Calculated properties

monoclinic (P21/c) Hf0.5Zr0.5O2 with Si on 6.25% of the cation sites (clamped to the polar phase's (111) plane at -2% biaxial strain, in its own lowest orientation, one quasi-random Hf15Zr15Si2O64 cell) was studied in DFT (LDA) (remark: not checked against measurements; the monoclinic phase is strongly distorted), where its film energy relative to the polar orthorhombic phase (Pca2_1) film equals -14.9 meV per formula unit.
Within PBE0-D3(BJ)//ωB97X-D3(BJ), electron-impact ion-pair formation from gas-phase ZrF(NH$_{2}$) yielding ZrF⁺ and NH$_{2}$⁻ (remark: not checked against measurements; a ground state's spin is unsure) is found to have a thermodynamic threshold energy at 0 K of 10.46 eV.
Bis(ethylcyclopentadienyl)ruthenium adsorbed on a full inhibitor layer of butylphosphonic acid (bound by BuPO3H2 → PC4H10O3* + ½ H2; 5.6 per nm²), less one molecule per cell, on TiN (100), bare (in-plane cell area 1.78 nm²) was studied in rev-vdW-DF2//r2SCAN+rVV10 (remark: not checked against measurements), where its molecular E$_{ads}$, negative for exothermic adsorption equals -0.54 eV.
the homogeneous gas-phase silylation step Rh(CH$_{2}$CHCH$_{2}$)$_{3}$ + SiHCl$_{3}$ → Rh(CH$_{2}$CHCH$_{2}$)$_{2}$(SiCl$_{3}$) + CH$_{3}$CHCH$_{2}$ was studied in transition-state theory with Eckart tunneling on PW6B95-D3(BJ)//ωB97X-D3(BJ) (remark: not checked against measurements), where its log10 rate constant (cm3 molecule-1 s-1, 100 °C, high-P limit) equals -19.4, its log10 rate constant (cm3 molecule-1 s-1, 200 °C, high-P limit) equals -18.6, its log10 rate constant (cm3 molecule-1 s-1, 300 °C, high-P limit) equals -18.0 and its log10 rate constant (cm3 molecule-1 s-1, 400 °C, high-P limit) equals -17.6.
Within ωB97M-V//ωB97X-D3(BJ), the electron-induced dipolar dissociation of gaseous GaHCl into Cl⁻ and GaH⁺ (remark: not checked against measurements) is found to have a thermodynamic threshold energy at 0 K of 7.74 eV.
HfSi in Pnma (off-stoichiometric, +0.2 at.% Si) was studied in r2SCAN + transition-state theory with r2SCAN vibrations (remark: this method missed its lab check on diffusion in compounds; a lower path may exist), where its activation energy for net-transport (non-tracer) diffusion of whole formula units along the b axis at 300 °C equals 3.95 eV, its common logarithm of the b-axis net-transport diffusivity (not the tracer value) of whole formula units in cm²/s at 100 °C equals -57.0, its common logarithm of the b-axis net-transport diffusivity (not the tracer value) of whole formula units in cm²/s at 300 °C equals -38.3, its common logarithm of the b-axis net-transport diffusivity (not the tracer value) of whole formula units in cm²/s at 400 °C equals -33.2, its frequency factor of the diffusion coefficient for net transport of entire formula units in the b direction (not tracer diffusion) equals 0.0002 cm²/s and its pressure-derived activation volume V$_{a}$ of the formula-unit mass-transport diffusivity (non-tracer), along [010] equals 1.19 atomic volumes.
Within transition-state theory on rev-vdW-DF2//r2SCAN+rVV10, the reaction Hacac → acac* + H* (by O-H scission; Hacac = acetylacetone (enol)) on bare W(110) (1.13 nm² cell, gas at 10 Pa) (remark: this method missed its lab check on sticking probabilities; with estimated vibrations) is found to have a common logarithm of the net per-site reaction rate in s⁻¹ at 150 °C, competition from other reactions ignored of 3.7, a common logarithm of the net per-site reaction rate in s⁻¹ at 250 °C, competition from other reactions ignored of 4.3, a common logarithm of the net per-site reaction rate in s⁻¹ at 350 °C, competition from other reactions ignored of 4.3 and a common logarithm of the net per-site reaction rate in s⁻¹ at 450 °C, competition from other reactions ignored of 4.3.
Within DFT-r2SCAN, self-trapped holes (a peroxide at charge +2) in amorphous In-Ga oxide (In:Ga = 3:1) (on atoms within a few Å of an O site at the top of the valence band, originally bonded to Ga at 1.81 Å, In at 2.08 Å, In at 2.09 Å) (remark: a learned potential made the glass; not checked against measurements, and a related check on crystals missed; a single hole may be bound too weakly; one site in one model; the holes would rather be in the valence band) is found to have a transition level ε(+/0) measured down from the CBM of 1.27 eV and a transition level ε(+/0) measured from the VBM of -0.01 eV.
the reaction SiN(CH3)2* → N(CH3)2* + Si* on Ni-terminated δ-Ni2Si(100) (axes b < a < c) was studied in r2SCAN+rVV10//rev-vdW-DF2 (remark: not checked against measurements; the surface itself rearranges), where its energy of reaction with all species adsorbed separately equals 0.20 eV.
benzaldehyde adsorbed on amorphous SiO2 with 4.1 OH per nm² (coverage 0.69 per nm², reacted: its O on 1 Si, 1 of its C on 1 O, inserted into a surface bond, and in the surface 1 Si-O bond opened) was studied in RPBE-D3//r2SCAN+rVV10 (remark: the same calculation in r2SCAN+rVV10 missed its lab check; one small patch, and a learned potential made the glass; the surface is metastable, as it has a lower form; other products may be lower), where its adsorption energy of the reacted state relative to the gas-phase molecule (negative if exothermic) equals -1.05 eV.
Al-site C at the (11$\bar{2}$0) prism-plane stacking fault in AlN in P6$_{3}$mc (R = 1/2[1$\bar{1}$01], q = +1) was studied in DFT-r2SCAN, where its Q$_{Bader}$(C), site nearest the fault plane equals 1.23 e, its nearest-neighbor distance of C on the site nearest the fault plane equals 1.39 Å, its carbon Bader net charge away from the fault (bulk-like site) equals 1.00 e and its nearest-neighbor distance of C far from the fault equals 1.571 Å.
Within ωB97X-D3(BJ), gaseous Sn(NMe2)2 (name: bis(dimethylamido)tin) is found to have a distance from the tin centre to a ligand nitrogen atom of 2.032 Å and an angle between two Sn–N bonds of 99 deg.
Within rev-vdW-DF2, the TS for inward diffusion of N at Si-terminated TaSi$_{2}$(10$\bar{1}$2) (N areal density 1.0 nm⁻², path endpoints: lowest-energy sites on the surface and up to 2.15 Å below it) is found to have a perpendicular height of nitrogen measured from the outermost atoms of the clean surface of -1.07 Å, a distance from the nitrogen atom to its nearest silicon neighbor of 1.71 Å, a distance from the nitrogen atom to its nearest tantalum neighbor of 2.04 Å and a N Bader charge of -1.77 e.
Within harmonic transition-state theory on RPBE//rev-vdW-DF2, the reaction chain-C6* → CCCCC* + C* on Si-terminated PtSi(011) (axes b < a < c) (chain-C6: a chain of bare carbon atoms) is found to have a 200 °C forward rate constant, log10(k/s⁻¹) of -17.1, a 300 °C forward rate constant, log10(k/s⁻¹) of -12.0, a 400 °C forward rate constant, log10(k/s⁻¹) of -8.4 and a log10 of the reverse rate constant in s⁻¹ at 300 °C, per site at unit coverages of 5.3.
An F atom (bonded to W; F-W 1.95 Å; one of 2 alike) of intact adsorbed WF6 on pristine (001) facet of C54-type TiSi$_{2}$ (surface coverage 0.64 nm⁻²) was studied in RPBE ΔSCF on r2SCAN+rVV10 geometries (remark: not checked against measurements; the thin slab distorts; the surface is metastable, as it has a lower form; at best metastable, as a reacted form is lower), where its F 1s binding energy shift relative to F bonded to W in gas-phase WF$_{6}$ (work function of the adsorbate-free surface added) equals -6.02 eV.
Within PBE0-D3(BJ)//ωB97X-D3(BJ), Pt(CO)⁺ formation from gas-phase PtCl(CO) (e⁻ + PtCl(CO) → Pt(CO)⁺ + Cl + 2e⁻) (remark: not checked against measurements) is found to have a thermodynamic threshold energy at 0 K of 12.38 eV.
A titanium interstitial defect in monoclinic Ga$_{2}$O$_{3}$ (under the most favourable growth conditions for the dopant, Δμ_Ti = -3.27 eV relative to the elemental phase) was studied in r2SCAN with HSE06 band edges (remark: a lower state may be missing; an unsure finite-size correction; not checked against measurements), where its energy of formation for net charge +4 with the electron chemical potential at the VBM equals -8.51 eV, its energy of formation for net charge +3 with the electron chemical potential at the VBM equals -5.45 eV and its ΔH$_{f}$ (E$_{F}$ = E$_{VBM}$ + E$_{g}$/2) equals -0.12 eV.
Sn-doped polar orthorhombic (Pca2_1) HfO$_{2}$ with Sn on 3.12% of the cation sites and uncompensated vacancies on 3.12% of the O sites (stress-free, single Hf$_{31}$SnO$_{62}$ special quasirandom structure, collective polarization reversal through the Pbcm intermediate with oxygen crossing the cation planes) was studied in DFT (LDA) (remark: not checked against measurements), where its polarization switching barrier equals 164.5 meV per formula unit, its ΔE(reversed − initial), same dopant site occupancy equals 37.8 meV per formula unit and its switched charge density along c divided by two (P$_{s}$) equals 68.9 μC/cm².
Within PBEsol + Boltzmann transport with a constant relaxation time, Pt$_{5}$CdP in P4/mmm (cell and coordinates from the r²SCAN meta-GGA) (remark: the same calculation in r2SCAN missed its lab check on Hall coefficients for a constant mean free path; a component's sign depends on the scattering that is assumed) is found to have an ordinary Hall coefficient for B ∥ a and ω$_{cτ}$ ≪ 1 at 295 K (R$_{H}$ < 0 for electrons) of 3.87 ×10⁻¹⁰ m³/C, a low-field ordinary Hall coefficient R$_{H}$ at 295 K for B ∥ c of -0.191 ×10⁻¹⁰ m³/C and an orientationally averaged weak-field ordinary Hall coefficient at 295 K of 2.51 ×10⁻¹⁰ m³/C.
Within PBE0-D3(BJ)/SMD//B3LYP-D4, the Si–Si cleavage step in silicon wet etching by aqueous HO$_{2}$⁻ (cluster model Si(OH)$_{3}$-SiH$_{3}$, no O–O cleavage) (explicit solvation by 3 further H2O, 1 mol dm⁻³ etchant, by an associative mechanism) (remark: this method missed its lab check) is found to have a reactant-complex free energy at 25 °C, referenced to the free reactants of -21.2 kJ mol⁻¹, a G$_{rel}$ of the 1st TS (forming Si–O bond, 25 °C, zero at separated reactants) of 18.1 kJ mol⁻¹, a Gibbs energy change from the separated reactants to the first intermediate (adduct) at 25 °C of 4.0 kJ mol⁻¹, a free energy of the second transition state (Si–Si bond breaking) with respect to the isolated reactants at 25 °C of 33.0 kJ mol⁻¹, a G(INT2) − G(separated reactants) at 25 °C (bond broken, new group on the center) of -2.3 kJ mol⁻¹ and a Gibbs free energy of TS3 (H transfer) relative to the separated reactants at 25 °C of 1.1 kJ mol⁻¹.
Within r2SCAN molecular dynamics, a recoil event initiated on the oxygen sublattice of Al$_{2}$O$_{3}$ (corundum structure, PKA coordinated by 4 Al, 190-atom supercell, T = 0 K, recoil direction about 3° from [11$\bar{2}$0] and 24° from the direction to a bonded neighbor, impact parameter 0.2 Å with the O atom 4.8 Å ahead, single trajectory at a PKA energy of 42.8 eV) is found to have a potential energy relative to the perfect crystal at 28.74 fs of 26.38 eV, a potential energy relative to the perfect crystal at 42.77 fs of 30.37 eV, a potential energy relative to the perfect crystal at 61.84 fs of 28.66 eV, a potential energy relative to the perfect crystal at 94.38 fs of 25.77 eV, a potential energy relative to the perfect crystal at 138.94 fs of 24.19 eV and a potential energy relative to the perfect crystal at 210.92 fs of 21.74 eV.
C at the Σ3 (112)[1$\bar{1}$0] symmetric tilt grain boundary of bcc Mo (solute coverage of one atom per 0.73 nm²) was studied in RPBE (remark: only its sign in r2SCAN was checked against measurements), where its Rice-Wang ΔW$_{sep}$ per solute, no solute migration to a better surface site after cleavage (< 0 embrittling) equals 0.06 eV.
Within rev-vdW-DF2, surface decomposition of SiF$_{3}$I* to SiF$_{3}$* + I* on the Si termination of NbSi$_{2}$(10$\bar{1}$2) is found to have a Si–I distance in the transition state, breaking bond of 2.59 Å, a rigid-slab imaginary frequency at the first-order saddle point, given as a positive number of 69 cm^-1, a transition-state net Bader charge of the adsorbate of -0.18 e and a ΔZPE‡ (forward) of -0.02 eV.
the gas-phase reaction TaBr → Ta + Br was studied in CCSD(T)//PBE0-D3(BJ) (remark: spin-orbit coupling is treated only roughly; a ground state's spin is unsure), where its bond dissociation energy at 298 K (as an enthalpy) equals 334.7 kJ mol⁻¹.